Calculations on VMoSiN (R3m) (under an applied pressure of 1.5 GPa) with DFT (PBE) yield a V/N of 11.8 A^3/atom. With rev-vdW-DF2, we obtain for VSnS2Se2 (P3m1) a net spin moment of 0.17 μ_B/atom.